Calculated properties

According to HSE06 on r2SCAN geometries, an interstitial Sn atom in amorphous hydrogenated silicon carbonitride, a-SiCN:H, containing 21 at.% H (charge 0, mean over cells) (remark: not checked against measurements; the glass is a bond-switching model; the guest binds to a flaw of the glass in some cells; a lower path may be missing; the glass settles at the lowest site, which raises the barrier) has a barrier to diffuse 10 Å from its lowest-energy site of 3.40 eV.
At the RPBE on rescaled r2SCAN geometries level, a free-standing [110] nanowire (d = 0.42 nm) of Mo (No. 229) (4 atoms per repeat) (remark: this method missed its lab check on elements' work functions) shows a work function of 3.46 eV.
According to LAK on r2SCAN geometries, an In atom (bonded to 5 O; 2.93 Å from the defect) at interstitial H (charge -1; as a hydroxyl; nearest metals Ga at 2.5 Å, In at 2.7 Å, In at 2.9 Å, In at 2.9 Å and In at 3.0 Å) in amorphous 3:2:1 indium-gallium-zinc oxide (remark: such values missed their lab check, which had only other elements; a learned potential made the glass; it may ionize in a larger cell; metals trap two of the electrons, and in HSE06 such forms are almost never as stable as charge +1; includes a lasting rearrangement of the glass) has a ¹¹⁵In NQCC (C_Q) of -61 MHz.
At the level of a mean-field microkinetic model on optB88-vdW//rev-vdW-DF2 (worse than guessing on published processes), thermal ALD of NiSi on Ni/Si-terminated NiSi(111) from Ni(acac)2, then Si2Cl6, then H2 (doses: 10 Pa for 2 s then 100 Pa for 10 s then 100 Pa for 10 s, with 5 s purges, acac: acetylacetonate) (remark: this model missed its lab check; growth from the precursor alone may be false; the model has no sink for the precursor's carbon, so any that stays limits growth; saturation is unsure, as dense layers rebuild the surface; no growth of NiSi, with solid SiO2 favoured; that may be false, as this functional puts deposition too far uphill; not yet steady) shows a net Ni deposition per ALD cycle at 400 °C of 0.038 atoms/nm² and a net Si deposition per ALD cycle at 400 °C of 0.038 atoms/nm².
According to transition-state theory with Eckart tunneling on ωB97M-V//ωB97X-D3(BJ), the homogeneous gas-phase protolytic reaction between Al(C2H5)(OH)2 and H2O producing Al(OH)3 and C2H6 (remark: this method missed its lab check on rates) has a log₁₀ reaction probability per collision (100 °C, high-pressure limit) of -4.2, a log₁₀ reaction probability per collision (200 °C, high-pressure limit) of -4.2, a log₁₀ reaction probability per collision (300 °C, high-pressure limit) of -4.2 and a log₁₀ reaction probability per collision (400 °C, high-pressure limit) of -4.1.
According to B3LYP-D4/C-PCM, the transition state in the aqueous cleavage of the Cd-S bond of Cd(OH)(H2O)2-SH (a cluster model of CdS) by H3PO4 (3 further explicit waters, etchant at 1 mol/L, direct path with no adduct; at this point: 2 Cd-O bonds form and Cd-S breaks) has a r(Cd–S_leaving) of 3.194 Å and an imaginary frequency (absolute value) of 85 cm⁻¹.
At the RPBE on rescaled r2SCAN geometries level, a free-standing [10-10] nanowire (d = 0.97 nm) of TaSi2 (No. 180) (42 atoms per repeat, as Ta14Si28, 300 K, current along the wire) (remark: not checked against measurements; partly reconstructed from the ideal cut) shows a ballistic-limit conductance (chemical potential shift Δμ = -0.2 eV) of 3.16 G₀, a ballistic-limit conductance (chemical potential shift Δμ = -0.1 eV) of 2.37 G₀, a ballistic-limit conductance (chemical potential shift Δμ = +0.1 eV) of 2.98 G₀ and a ballistic-limit conductance (chemical potential shift Δμ = +0.2 eV) of 2.62 G₀.
According to ωB97M-V/SMD//B3LYP-D4 with no outer waters, the aqueous equilibrium [Pt(C2H3O2)(H2O)3]⁺ + C2H3O2⁻ ⇌ [Pt(C2H3O2)2(H2O)2] + H2O (ligand, in any protonation state: acetate) (remark: this method missed its lab check; the method's mean absolute error on like measurements is 9.3 log units) has a base-10 logarithm of the binding constant K at 25 °C of 11.7 and a ΔG° of reaction at 25 °C of -66.7 kJ mol⁻¹.
At the r2SCAN+rVV10 level, sphalerite-type GaN with Zn and W occupying 25% and 8.33% of the cation sublattice, respectively (stress-free, one quasi-random Ga32Zn12W4N48 cell) shows an average effective coordination number of N of 3.8 and a mean bond length at N sites of 1.952 Å.
At the DD-RSH-CAM level, Cl at a substitutional site in diamond-cubic Ge (remark: an unsure finite-size correction; a charge may not be stable; not converged with the cell's size; this method missed its lab check on levels) shows a zero-phonon energy for electron capture at a centre of charge 0 of 0.42 eV.
According to rev-vdW-DF2, the elementary step MoCl5* → MoCl4* + Cl* on the Si termination of tetragonal MoSi2(112) at 5.6 nm⁻² I precoverage (1.24 nm² cell) (remark: this method missed its lab check on clean surfaces' barriers; the surface itself rearranges; the layer rearranges into a higher form than its reference, and a lower one may exist; the search may have missed a lower arrangement of the layer) has an Ea from the adsorbed reactant of 0.35 eV and a reverse reaction barrier with respect to separately adsorbed products of 0.46 eV.
At the r2SCAN on HSE06 geometries level, F incorporated on the C sublattice complexed with Sc incorporated on the Si sublattice in 4H-SiC (No. 186) (4H polytype, charge -1, spin 1/2, on the hexagonal site of Si and the quasi-cubic site of C, about Cs symmetry, nucleus: F with 1 Si at 1.61 Å and 1 Sc at 2.02 Å, part of the defect, 2.02 Å from the atom with the most spin) (remark: in a test radical the isotropic part was over 25% off the all-electron value) shows a ¹⁹F isotropic hfc constant of 97.0 MHz and an anisotropic ¹⁹F hyperfine constant b (A∥ = a + 2b) of 52.3 MHz.
According to RPBE//rev-vdW-DF2, the reaction Ru(cymene)(tmm)* → Ru(tmm)* + cymene* on Ru(0001) precovered with 10.1 H per nm² (1.59 nm² cell, cymene: p-cymene, tmm: trimethylenemethane) (remark: the search may have missed a lower arrangement of the layer; DFT didn't follow the whole path; the reactant is unbound in this method, so this means little) has an Ea from the adsorbed reactant of 0.92 eV.
At the GGA-PBEsol level, the band of the C-C stretch of CH3 bonded to C (one mode per cell) at the reacting site before the step Et* + H* → C2H6 (earlier: C2H6 dissociates at a bond to H) on clean (111) surface of rhodium (1.0 nm² cell) (remark: such values missed their lab check in r2SCAN+rVV10) shows a harm. freq. of 1003 cm⁻¹.
At the ωB97X-D3(BJ) level, the homogeneous gas-phase protolytic reaction between Al(CH3)ClI and HI producing AlClI2 and CH4 shows a molar activation entropy from infinitely separated reactants along the singlet reaction path at 1 bar and 298 K of -157.4 J/(mol K) and a ZPVE term in the enthalpy barrier for the singlet channel with respect to infinitely separated reactants of 0.9 kJ mol⁻¹.
According to PBEsol on rescaled r2SCAN geometries, interstitial Br in IrSi (Pnma) (most stable site, Br taken from Br2 gas) (remark: not checked against measurements; the lowest interstitial has a host atom off its site, which may take a high barrier to reach; the small cell strains the interstitial, raising its energy) has a solution energy E_sol excluding zero-point energy of 5.58 eV and a ZPE-corrected solution energy (ZPE from r2SCAN) of 5.60 eV.
According to TASK, interstitial O near the a-Al2O3/a-InGaZn4O7 interface (6.4 Å into the amorphous InGaZn4O7 from interface 2, bonded to 3 In at charge 0, bonded to 3 In at charge -2) (remark: one site in one model; a metastable level in HSE06; the glass itself may hold the carrier; includes a wider rearrangement of the stack; not converged with the cell's size; its depth differs with its charge; the same calculation in HSE06 missed its lab check) has an Et − Ev (-1/-2), a-InGaZn4O7 of 0.51 eV.
According to LAK ΔSCF on r2SCAN geometries, a Ga atom (neighbours O at 1.89, 1.91, 1.98 and 2.11 Å; H at 1.61 Å; nearest metal In at 2.99 Å; 1.61 Å from the defect) at an O vacancy with one H 3.8 Å away (charge -1; as H on metal; the missing O was bonded to 1 Ga and 2 Zn; the metals nearest to the vacant site are In at 1.6 Å, In at 1.8 Å, Zn at 1.9 Å, Zn at 3.5 Å and In at 3.6 Å) in amorphous 5:1:3 indium-gallium-zinc oxide (remark: not checked against measurements; a learned potential made the glass; it may ionize in a larger cell; metals trap two of the electrons, and in HSE06 such forms are almost never as stable as charge +1; without the cell's charged background, about 0.2 eV higher per unit of positive charge) has a gallium 2p core-level binding energy minus its mean value in the film without defects of 0.35 eV.
According to r2SCAN ΔSCF on r2SCAN+rVV10 geometries, an O atom (in C3H7O; bonded to C, and to Zr of the surface) of reacted Ti(OiPr)4 (split into C9H21O3Ti (on O and Zr) and C3H7O (on Zr)) on clean monoclinic ZrO2(-111) slab (coverage 0.56 per nm²) (remark: its lab check passed, but had no case like this; other products may be lower) has a BE(O 1s) relative to E_vac of the surface prior to adsorption (single-line experimental calibration) of 535.23 eV, an O 1s core-level shift with respect to the substrate line of 0.08 eV, an initial-state term of ΔEB(O 1s) relative to the substrate line of -0.58 eV and a final-state term of ΔEB(O 1s) relative to the substrate peak of 0.66 eV.
At the r2SCAN+rVV10 level, pyridine adsorbed on chlorinated α-Al2O3(0001), with 5.1 terminal Cl and 5.1 bridging OH per nm² (coverage 0.73 per nm², intact) (remark: not checked against measurements; at best metastable, as a reacted form is lower in r2SCAN+rVV10) shows an energy of adsorption, negative when adsorption is favorable of -1.15 eV.
According to LAK ΔSCF on r2SCAN geometries, a Ga atom (with a share of the trapped electrons; neighbours O at 1.83, 1.97 and 2.00 Å; nearest metal Ga at 2.46 Å; 2.41 Å from the defect) at interstitial H (charge -1; as a hydroxyl; nearest metals Zn at 2.4 Å, Ga at 2.4 Å, Ga at 2.4 Å, Zn at 2.5 Å and Ga at 2.6 Å) in amorphous gallium-zinc oxide (2:1 Ga:Zn) (remark: not checked against measurements; a learned potential made the glass; metals trap two of the electrons; includes a lasting rearrangement of the glass; without the cell's charged background, about 0.2 eV higher per unit of positive charge) has a gallium 2p core-level binding energy minus its mean value in the film without defects of -0.38 eV.
According to r2SCAN+rVV10, the etch step CH3Cl(g) → CH3 (on 1 As) + Cl (on 1 Ga) (CH3Cl breaking its C-Cl bond) on bare GaAs(110) (1.35 nm² cell) (remark: its k-points omit Γ, so the gap may be too wide) has a vacuum-referenced highest occupied eigenvalue of the slab prior to the step of -5.54 eV and a position of the slab's lowest empty level prior to reaction, with the vacuum level set to zero of -3.86 eV.
At the LAK on r2SCAN+rVV10 geometries level, Ru-substituted 2H-MoTe2 (P63/mmc, 4.17% of Mo replaced, N_Ru = 5.4×10²⁰ cm⁻³) (bulk layered crystal, periodic array of neutral dopants, at the undoped r2SCAN+rVV10 lattice, site symmetry mm2, no spin-orbit coupling) (remark: not checked against measurements; another form is close in energy, and other methods may prefer it) shows a doping-induced shift of the lowest sublevel of the split valence band edge of -0.061 eV, a SW of the lowest VBM sublevel of 82 %, an energy shift upon doping of the second-lowest component of the split valence band maximum of 0.220 eV and a SW of the 2nd-lowest VBM sublevel of 9 %.
At the HISS level, chlorine incorporated in place of oxygen in a low-density amorphous InGaZnO4 network (mass density 5.53 g/cm³) (at an O site originally bonded to Ga at 1.81 Å, Ga at 1.90 Å, In at 2.14 Å) (remark: a learned potential made the glass; not checked against measurements; one site in one model) shows a ΔE for filling V_O with ½Cl2 (q = 0 → +1, EF = E_CBM, negative if favorable) of -1.76 eV and a ΔE for filling V_O with ½Cl2 (q = +2 → +1, EF = E_CBM, negative if favorable) of -1.97 eV.